Simulation summary

crystal	system	theory	remark	BDE at 0 K [eV]
the gas-phase dissociation Mo(cod)(CO) → Mo(CO) + cod	cod: 1,5-cyclooctadiene	ωB97M-V//ωB97X-D3(BJ)	not checked against measurements	2.68
gas-phase dissociation Ti(OiPr)3 → Ti(OiPr)2 + OiPr	-	B2GP-PLYP-D3(BJ)//ωB97X-D3(BJ)	not checked against measurements	4.76
gas-phase dissociation Ga(OiPr)2 → Ga(OiPr) + OiPr	-	PBE0-D3(BJ)//ωB97X-D3(BJ)	not checked against measurements	1.56
gas-phase dissociation SnHEt → SnH + C2H5	-	CCSD(T)//ωB97X-D3(BJ)	not checked against measurements	2.14
cleavage of the Co(CO)2–Cl bond in gas-phase CoCl(CO)2	-	CCSD(T)//ωB97X-D3(BJ)	not checked against measurements	3.67
cleavage of the Zn(OCH2CF3)–Cl bond in gas-phase ZnCl(OCH2CF3)	-	PBE0-D3(BJ)//ωB97X-D3(BJ)	not checked against measurements	4.38
gas-phase dissociation BCl(NEt2) → B(NEt2) + Cl	-	CCSD(T)//ωB97X-D3(BJ)	not checked against measurements	3.65
the gas-phase dissociation CF2BrI → CF2I + Br	-	B2GP-PLYP-D3(BJ)//ωB97X-D3(BJ)	not checked against measurements	2.61